formula, system, method, remark, "Mo 3d5/2 core-level binding energy (CLBE, Fermi-level reference, aligned to one measured peak) [eV]", Mo 3d5/2 CLS relative to the substrate component [eV], "Mo 3d5/2 CLS in the initial-state approximation, relative to the substrate peak [eV]", relaxation contribution to the Mo 3d5/2 chemical shift with respect to the substrate peak [eV]
bare Mo(110), "surface Mo atom (bonded to 10 Mo, and to 2 C and Ni of the adsorbate; 0.1 Å above the adsorbate-free surface's top heavy atom; one of 2 alike) beside reacted NiCp2 (split into C10H9Ni (on Mo) and H (on Mo)), coverage 0.89 per nm²", r2SCAN ΔSCF on r2SCAN+rVV10 geometries, "its lab check passed, but had no case like this; other products may be lower", 227.69, -0.20, -0.05, -0.15